{"compound": "a-SiO2 with a surface fluorine concentration of 4.1 at./nm²", "system": "etch step (*O)SiF3 + FNO(g) → *ONO + SiF4(g) (FNO breaking the last Si-O back bond; once the site has reacted with 2 HF), initial d(Si-F) = 1.56, 1.57, 1.57 Å and d(Si-O) = 1.60 Å at the reacting Si, 1.60 Å bond broken, cell area 1.45 nm²", "method": "RPBE//r2SCAN+rVV10", "remark": "r2SCAN+rVV10 missed its lab check on barriers; a lower path may exist; one patch of a glass that a learned potential made; one site of one small amorphous model; the surface is metastable, as it has a lower form", "Ea (from the adsorbed state) [eV]": 1.22, "transition-state energy relative to the separated reactants [eV]": 0.95, "ΔE‡_rev (adsorbed products → TS) [eV]": 0.26}